We ran EAM (force field) on PtPd2Cu (P4/mmm) (remark: without LO-TO splitting) and found that its maximum zone-center phonon frequency (no LO-TO splitting) is 224 cm⁻¹.
We ran WC on NaAg2TlCl6 (R3) (remark: without LO-TO splitting) and found that its maximum zone-center phonon frequency (no LO-TO splitting) is 228 cm⁻¹.
We ran hybrid DFT (HSE06) on CrCdInF6 (P312) and found that its calculated bandgap is 4.3 eV.
When MgHf3P4 (Pm-3m) is calculated with HISS (remark: without LO-TO splitting), the maximum zone-center phonon frequency (no LO-TO splitting) is 351 cm⁻¹.